DFT results

crystal; space group; system; method; remark; result; observed
indium tantalate(100) slab; Cmmm; 10.1 Å film; DFT-r2SCAN; -; electron affinity 6.40 eV; -
Ru3Co5Si8; R3; substitutional Pt impurity at the Co site (Pt_Co) (next to 7 Si), 1 in 10; DFT-r2SCAN; doubtful: the average over energy may be far from the value at the Fermi level itself, and can even change the other way; electronic density of states near the Fermi level (within about 0.4 eV) 0.332 states/eV per atom; -
ZrTaO4(001) slab; P2_1/c; 10.5 Å film; r²SCAN-L; -; electron affinity 3.62 eV; -
WPd12; Im-3; -; HSEsol; -; electronic density of states near the Fermi level (within about 0.4 eV) 0.710 states/eV per atom; -
CoPt2(110) slab; I4/mmm; 3.8 Å film; HSE03; -; net spin moment 1.07 μ_B/atom; -
Ti2MnTe6; -; neutral vacancy on the Te sublattice (V_Te) (next to 1 Mn and 2 Ti) in a sheet, 27-atom cell; DFT-PBEsol; -; WF 4.70 eV; -
zirconia; P4_2/nmc; substitutional Ag impurity at the Zr site (Ag_Zr), 1 in 8; DSH; -; "calculated largest gap near E_F 3.194 eV; calculated energy of the lowest unoccupied state relative to the highest occupied state 2.306 eV; cell spin magnetic moment 1 μB; maximum site-projected spin moment 0.338 μB"; undoped ZrO2 (tetragonal, P42/nmc): band gap = 5.8 eV
YGa6(101) slab; P4/nbm; 11.6 Å film; DFT-PBEsol; -; WF 4.11 eV; -
HfSeHBr; R3m; sheet, 2 layers; HSE06+D3(BJ); -; "calculated minimum direct band gap 1.764 eV; hole eff. mass (directional harmonic avg.) 0.505 m_e"; -
Nb2W2STe7; P3m1; -; r²SCAN+SOC; -; electronic density of states near the Fermi level (within about 0.4 eV) 0.461 states/eV per atom; -
Y4NiRu3Ga; Cm; -; HSEsol; doubtful: it includes the strain energy of another functional's geometry; formation energy referenced to the C2/m phases of Y4Ni4Ga and Y4Ru4Ga -10.31 meV/atom; -
Sc4P3Te; P6_3/mmc; -; DFT-r2SCAN; -; electronic density of states near the Fermi level (within about 0.4 eV) 0.269 states/eV per atom; -